DFT results

LDA run on Cu4PtSr (P-6m2) (remark: doubtful: it includes the strain energy of another functional's geometry) finished: formation energy per atom = -0.22 eV per atom
PBEsol run on CaPdBi2O6 (R3) finished: formation energy per atom = -1.39 eV per atom
r2SCAN+rVV10 run on Bi3GaZr2 (P-4m2) finished: formation energy per atom = -0.42 eV per atom
SevenNet-0 (machine-learned potential) run on CoSe2Ti3Zr3 (P-62m) finished: formation energy per atom = -0.72 eV per atom
PBEsol run on ordered AlAs0.5Sb0.5 (R3m) finished: formation energy per atom = -0.23 eV per atom
MS-B86bl run on Cl4K2Pt (P4/mmm) finished: formation energy per atom = -1.29 eV per atom; vs experimental value: formation enthalpy = -1064 kJ/mol
BEEF-vdW run on Ca3Ga3O14Si2Ta (P321) finished: formation energy per atom = -2.72 eV per atom
HSE06 run on GaLaNPd (P4/nmm) finished: formation energy per atom = -1.05 eV per atom